First-principles data

compound; theory; remark; energy of the substitutional H above the most stable state of H there [eV]; energy of the interstitial H above the most stable state of H there [eV]
H diffusion along the Σ13 (510)[001] symmetric tilt grain boundary in bcc Mo; r2SCAN meta-GGA; this method missed its lab check; 1.31; 0.00